(0001) surface of fluorinated α-Al2O3, 15.3 F atoms/nm², ligand transfer F* + SiCl4 → Cl* + SiFCl3, which hands Cl to a top Al atom (originally bonded to 3 O and 3 F; already with 2 Cl in place of as many F), in-plane supercell area: 1.37 nm2 | r2SCAN+rVV10 | Bader charge of the reacting Al atom in the activated complex 2.51 e | Bader charge of the reacting F atom in the activated complex -0.90 e | Bader charge of the reacting Si atom in the activated complex 2.98 e | Bader charge of the reacting Cl atom in the activated complex -0.75 e